DFT-r2SCAN run on MgIr4B4 (space group P42/n) finished: nearest neighbours (B–B) = 1.83 Å, nearest neighbours (Ir–B) = 2.10 Å, nearest neighbours (Mg–B) = 2.52 Å
r2SCAN+rVV10 run on RbGdCdS3 (space group Cmcm, orthorhombic) finished: nearest neighbours (Cd–S) = 2.47 Å, nearest neighbours (Gd–S) = 2.80 Å, nearest neighbours (Rb–S) = 3.33 Å
DFT-r2SCAN run on IrAlSi (space group Pmn21, orthorhombic) finished: nearest neighbours (Ir–Si) = 2.39 Å, nearest neighbours (Ir–Al) = 2.57 Å
DFT-r2SCAN run on BiCuTeO6 (space group P2/c, monoclinic) finished: nearest neighbours (Cu–O) = 1.86 Å, nearest neighbours (Te–O) = 1.89 Å, nearest neighbours (Bi–O) = 2.06 Å
DFT-r2SCAN run on TaAuAl2 (space group P4/mmm, tetragonal) finished: nearest neighbours (Au–Al) = 2.79 Å, nearest neighbours (Ta–Al) = 2.79 Å
DFT-r2SCAN run on PdSbS (space group Pca21, orthorhombic) finished: nearest neighbours (Sb–S) = 2.48 Å, nearest neighbours (Pd–S) = 2.51 Å
DFT-r2SCAN run on Y4Ir7Ge6 (space group Im-3m, cubic) finished: nearest neighbours (Ir–Ge) = 2.58 Å, nearest neighbours (Y–Ir) = 2.96 Å
DFT-r2SCAN run on CaRhGe2 (space group Immm, orthorhombic) finished: nearest neighbours (Ge–Ge) = 2.46 Å, nearest neighbours (Rh–Ge) = 2.47 Å, nearest neighbours (Ca–Ge) = 2.99 Å
DFT-r2SCAN run on Sr3Al2HfO9 (space group P-3m1) finished: nearest neighbours (Al–O) = 1.87 Å, nearest neighbours (Hf–O) = 2.05 Å, nearest neighbours (Sr–O) = 2.71 Å
r2SCAN+rVV10 run on C14H10Br2N2 (space group P21/c) finished: nearest neighbours (C–H) = 1.08 Å, nearest neighbours (C–N) = 1.29 Å, nearest neighbours (C–C) = 1.38 Å, nearest neighbours (C–Br) = 1.91 Å
DFT-r2SCAN run on Fe2Pd8Si (space group C2/m, monoclinic) finished: nearest neighbours (Pd–Si) = 2.42 Å, nearest neighbours (Fe–Pd) = 2.46 Å
DFT-r2SCAN run on Au10In3 (space group P63/m, hexagonal) finished: nearest neighbours (Au–Au) = 2.90 Å, nearest neighbours (Au–In) = 2.92 Å
DFT-r2SCAN run on Hf3ZrN2 (space group C2/m, monoclinic) finished: nearest neighbours (Hf–N) = 2.23 Å, nearest neighbours (Zr–N) = 2.29 Å
DFT-r2SCAN run on BaTaF7 (space group P21/m, monoclinic) finished: nearest neighbours (Ta–F) = 1.92 Å, nearest neighbours (Ba–F) = 2.67 Å
DFT-r2SCAN run on Pt2InSn (space group P-6m2, hexagonal) finished: nearest neighbours (Pt–In) = 2.75 Å, nearest neighbours (Pt–Sn) = 2.75 Å
DFT-r2SCAN run on SrMn5As3 (space group Cmcm, orthorhombic) finished: nearest neighbours (Mn–As) = 2.45 Å, nearest neighbours (Mn–Mn) = 2.62 Å, nearest neighbours (Sr–As) = 3.19 Å